{"formula": "TlHPO3", "sg": "P2_1/c, No. 14", "xc": "r²SCAN", "mean on site force constant (Tl) [N/m]": 29, "mean on site force constant (H) [N/m]": 182, "mean on site force constant (P) [N/m]": 897, "mean on site force constant (O) [N/m]": 347}
{"formula": "MnZnTe2", "sg": "R3m, No. 160", "xc": "r2SCAN+rVV10", "mean on site force constant (Zn) [N/m]": 81, "mean on site force constant (Mn) [N/m]": 98, "mean on site force constant (Te) [N/m]": 112}
{"formula": "V2Ca2SrO8", "sg": "R-3, No. 148", "xc": "r²SCAN", "mean on site force constant (Sr) [N/m]": 86, "mean on site force constant (Ca) [N/m]": 110, "mean on site force constant (V) [N/m]": 818, "mean on site force constant (O) [N/m]": 232}
{"formula": "LaB3O6", "sg": "C2/c", "xc": "r²SCAN", "mean on site force constant (La) [N/m]": 201, "mean on site force constant (B) [N/m]": 580, "mean on site force constant (O) [N/m]": 381}
{"formula": "ZnTe", "sg": "P6_422, No. 181", "xc": "r2SCAN+rVV10", "mean on site force constant (Zn) [N/m]": 74, "mean on site force constant (Te) [N/m]": 115}
{"formula": "Mg3HgS4", "sg": "Pmn21", "xc": "r²SCAN", "mean on site force constant (Mg) [N/m]": 111, "mean on site force constant (Hg) [N/m]": 70, "mean on site force constant (S) [N/m]": 123}
{"formula": "Be2RbPH2", "sg": "Cmcm, No. 63", "xc": "r²SCAN", "mean on site force constant (Rb) [N/m]": 28, "mean on site force constant (Be) [N/m]": 168, "mean on site force constant (P) [N/m]": 176, "mean on site force constant (H) [N/m]": 80}
{"formula": "Ga2SnTe", "sg": "I-42d", "xc": "r2SCAN+rVV10", "mean on site force constant (Ga) [N/m]": 112, "mean on site force constant (Sn) [N/m]": 153, "mean on site force constant (Te) [N/m]": 104}
{"formula": "Ag2SO4", "sg": "I-42m, No. 121", "xc": "r²SCAN", "mean on site force constant (Ag) [N/m]": 59, "mean on site force constant (S) [N/m]": 1117, "mean on site force constant (O) [N/m]": 329}
{"formula": "Ta3Co5B2", "sg": "P4/mbm", "xc": "r²SCAN", "mean on site force constant (Ta) [N/m]": 240, "mean on site force constant (Co) [N/m]": 195, "mean on site force constant (B) [N/m]": 168}
{"formula": "CrAlSe3", "sg": "Pnma, No. 62", "xc": "r²SCAN", "mean on site force constant (Al) [N/m]": 178, "mean on site force constant (Cr) [N/m]": 161, "mean on site force constant (Se) [N/m]": 136}
{"formula": "B19 PtMo", "xc": "r²SCAN", "mean on site force constant (Mo) [N/m]": 215, "mean on site force constant (Pt) [N/m]": 228}